HSE06 hybrid DFT predicts that ScLaSrGeO6 in R3 has a computed VBM–CBM gap of 6.25 eV.

r2SCAN meta-GGA predicts that Ti2O in Pnnm (spin-unpolarized) has a computed VBM–CBM gap of 0.00 eV.